Calculations on GaInCaTe2S2 (space group P1) with PBE0 yield a theoretical energy gap of 3.48 eV.